Calculations on Y-for-Hf substitution at the (010)-plane 180° ferroelectric domain wall in o-phase (Pca2_1) HfO2 (tetragonal order retained and polar layers in registry across the DW, defect charge -1, site (0, 0, 0) of the nonpolar reference cell, 1 defect/53 Å² of DW) with r2SCAN on r2SCAN+rVV10 geometries (remark: not checked against measurements; uncorrected for its images' field, which can attract the wall) yield a defect-to-DW binding energy (positive means attraction) of 0.023 eV and an energy difference between the two domains (absolute value) of 0.001 eV.